DFT results

Compound, Space group, Method, Mean distance from Sc to its 8 nearest neighbours [Å]
ScBiO4, P2/c, r2SCAN, 2.402